{"compound": "clean Ir(111)", "system": "surface Ir atom (bonded to H and 9 Ir; 0.1 Å above the adsorbate-free surface's top heavy atom; one of 2 alike) beside the adsorbed product of the step H2 → H* + H* (H2 dissociates at a bond to H), coverage 0.98 per nm²", "method": "PBEsol ΔSCF on r2SCAN+rVV10 geometries", "remark": "the product may have lower forms", "Ir 4f7/2 BE (vs. E_F, one-point calibration to experiment) [eV]": 60.52, "ΔBE(Ir 4f7/2) vs. the substrate peak [eV]": -0.29}